Computed values

an O vacancy holding one H in amorphous In-Ga-Zn oxide (In:Ga:Zn = 2:3:1) (mean over 3 sites with 2 In + 2 Ga around the site) was studied in hybrid DFT (HSE06) (remark: a learned potential made the glass; not checked against measurements), where its reaction energy per H of filling the vacancy from H2 gas (negative if favourable) (charge 0 when empty and +1 when filled, Fermi level at the conduction band minimum) equals -0.32 eV and its reaction energy per H of filling the vacancy from H2 gas (negative if favourable) (charge +2 when empty and +1 when filled, Fermi level at the conduction band minimum) equals -0.55 eV.
Within hybrid DFT (HSE06), an O vacancy binding two H atoms in amorphous In-Ga-Zn-O (In:Ga:Zn = 1:1:2) (mean of the values at the individual sites) (remark: a learned potential made the glass; not checked against measurements) is found to have a reaction energy per H of filling the vacancy from H2 gas (negative if favourable) (charge 0 when empty and 0 when filled, Fermi level at the conduction band minimum) of 0.15 eV and a reaction energy per H of filling the vacancy from H2 gas (negative if favourable) (charge +2 when empty and 0 when filled, Fermi level at the conduction band minimum) of -0.16 eV.
an O vacancy holding one H in amorphous InGaZnO4 (cooled at 3 K/ps) (mean over 3 sites with 1 In + 1 Ga + 1 Zn around the site) was studied in hybrid DFT (HSE06) (remark: a learned potential made the glass; not checked against measurements), where its reaction energy per H of filling the vacancy from H2 gas (negative if favourable) (charge 0 when empty and +1 when filled, Fermi level at the conduction band minimum) equals -0.30 eV and its reaction energy per H of filling the vacancy from H2 gas (negative if favourable) (charge +2 when empty and +1 when filled, Fermi level at the conduction band minimum) equals -1.10 eV.
Within DD-PBE0, an O vacancy binding two H atoms in amorphous In-Ga-Zn-O (In:Ga:Zn = 1:2:1) (mean of the values at the individual sites) (remark: a learned potential made the glass; not checked against measurements) is found to have a reaction energy per H of filling the vacancy from H2 gas (negative if favourable) (charge 0 when empty and 0 when filled, Fermi level at the conduction band minimum) of 0.11 eV and a reaction energy per H of filling the vacancy from H2 gas (negative if favourable) (charge +2 when empty and 0 when filled, Fermi level at the conduction band minimum) of -0.57 eV.
Within hybrid DFT (HSE06), an O vacancy holding one H in amorphous In-Ga-Zn oxide (In:Ga:Zn = 3:1:2) (mean over 3 sites with 3 In + 1 Zn around the site) (remark: a learned potential made the glass; not checked against measurements) is found to have a reaction energy per H of filling the vacancy from H2 gas (negative if favourable) (charge +2 when empty and +1 when filled, Fermi level at the conduction band minimum) of 0.26 eV.
Within hybrid DFT (HSE06), an O vacancy binding two H atoms in amorphous In-Ga-Zn-O (In:Ga:Zn = 4:1:1) (mean of the values at the individual sites) (remark: a learned potential made the glass; not checked against measurements) is found to have a reaction energy per H of filling the vacancy from H2 gas (negative if favourable) (charge +2 when empty and 0 when filled, Fermi level at the conduction band minimum) of 0.64 eV.
two H sitting in one O vacancy of amorphous Ga$_2$O$_3$ (mean of the values at the individual sites) was studied in DD-PBE0 (remark: a learned potential made the glass; not checked against measurements), where its reaction energy per H of filling the vacancy from H2 gas (negative if favourable) (charge 0 when empty and 0 when filled, Fermi level at the conduction band minimum) equals 0.24 eV and its reaction energy per H of filling the vacancy from H2 gas (negative if favourable) (charge +2 when empty and 0 when filled, Fermi level at the conduction band minimum) equals -1.25 eV.
Within hybrid DFT (HSE06), two H at a single O vacancy site in amorphous In Ga oxide with In and Ga in the atomic ratio 2:1 (mean of the values at the individual sites) (remark: a learned potential made the glass; not checked against measurements; only 4 of 8 sites gave a value) is found to have a reaction energy per H of filling the vacancy from H2 gas (negative if favourable) (charge 0 when empty and 0 when filled, Fermi level at the conduction band minimum) of 0.16 eV and a reaction energy per H of filling the vacancy from H2 gas (negative if favourable) (charge +2 when empty and 0 when filled, Fermi level at the conduction band minimum) of 0.56 eV.
an H-occupied O vacancy in amorphous In-Zn oxide with In:Zn = 1:5 (averaged over 6 sites surrounded by 4 Zn) was studied in hybrid DFT (HSE06) (remark: a learned potential made the glass; not checked against measurements), where its reaction energy per H of filling the vacancy from H2 gas (negative if favourable) (charge 0 when empty and +1 when filled, Fermi level at the conduction band minimum) equals -0.84 eV and its reaction energy per H of filling the vacancy from H2 gas (negative if favourable) (charge +2 when empty and +1 when filled, Fermi level at the conduction band minimum) equals -0.37 eV.
an O vacancy holding one H in amorphous In-Ga-Zn oxide (In:Ga:Zn = 2:1:3) (mean over sites) was studied in HISS (remark: a learned potential made the glass; not checked against measurements), where its reaction energy per H of filling the vacancy from H2 gas (negative if favourable) (charge 0 when empty and +1 when filled, Fermi level at the conduction band minimum) equals -0.33 eV and its reaction energy per H of filling the vacancy from H2 gas (negative if favourable) (charge +2 when empty and +1 when filled, Fermi level at the conduction band minimum) equals -0.85 eV.
Within DD-PBE0, an O vacancy binding two H atoms in amorphous In-Ga-Zn-O (In:Ga:Zn = 1:3:2) (mean of the values at the individual sites) (remark: a learned potential made the glass; not checked against measurements) is found to have a reaction energy per H of filling the vacancy from H2 gas (negative if favourable) (charge 0 when empty and 0 when filled, Fermi level at the conduction band minimum) of 0.24 eV and a reaction energy per H of filling the vacancy from H2 gas (negative if favourable) (charge +2 when empty and 0 when filled, Fermi level at the conduction band minimum) of -0.53 eV.
an O vacancy holding two H in amorphous In-Ga oxide (In:Ga = 1:5) (mean over sites) was studied in HSE06 (relaxed in HSE06) (remark: a learned potential made the glass; not checked against measurements), where its reaction energy per H of filling the vacancy from H2 gas (negative if favourable) (charge 0 when empty and 0 when filled, Fermi level at the conduction band minimum) equals 0.06 eV and its reaction energy per H of filling the vacancy from H2 gas (negative if favourable) (charge +2 when empty and 0 when filled, Fermi level at the conduction band minimum) equals -0.31 eV.
an H-occupied O vacancy in amorphous Ga-Zn oxide with Ga:Zn = 2:1 (mean of the values at the individual sites) was studied in DFT (r2SCAN) (remark: a learned potential made the glass; not checked against measurements), where its reaction energy per H of filling the vacancy from H2 gas (negative if favourable) (charge 0 when empty and +1 when filled, Fermi level at the conduction band minimum) equals -0.16 eV and its reaction energy per H of filling the vacancy from H2 gas (negative if favourable) (charge +2 when empty and +1 when filled, Fermi level at the conduction band minimum) equals -0.71 eV.
an H-occupied O vacancy in amorphous In-Ga oxide with In:Ga = 1:2 (averaged over 5 sites surrounded by 3 Ga) was studied in hybrid DFT (HSE06) (remark: a learned potential made the glass; not checked against measurements), where its reaction energy per H of filling the vacancy from H2 gas (negative if favourable) (charge 0 when empty and +1 when filled, Fermi level at the conduction band minimum) equals -0.48 eV and its reaction energy per H of filling the vacancy from H2 gas (negative if favourable) (charge +2 when empty and +1 when filled, Fermi level at the conduction band minimum) equals -0.51 eV.
an O vacancy occupied by a single H atom in amorphous In-Ga-Zn-O (In:Ga:Zn = 4:2:3) (mean of the values at the individual sites) was studied in HISS (remark: a learned potential made the glass; not checked against measurements), where its reaction energy per H of filling the vacancy from H2 gas (negative if favourable) (charge 0 when empty and +1 when filled, Fermi level at the conduction band minimum) equals -0.31 eV and its reaction energy per H of filling the vacancy from H2 gas (negative if favourable) (charge +2 when empty and +1 when filled, Fermi level at the conduction band minimum) equals -0.95 eV.
Within DD-PBE0, an O vacancy occupied by a single H atom in amorphous In-Ga-Zn-O (In:Ga:Zn = 1:1:4) (mean of the values at the individual sites) (remark: a learned potential made the glass; not checked against measurements) is found to have a reaction energy per H of filling the vacancy from H2 gas (negative if favourable) (charge 0 when empty and +1 when filled, Fermi level at the conduction band minimum) of 0.06 eV and a reaction energy per H of filling the vacancy from H2 gas (negative if favourable) (charge +2 when empty and +1 when filled, Fermi level at the conduction band minimum) of -1.17 eV.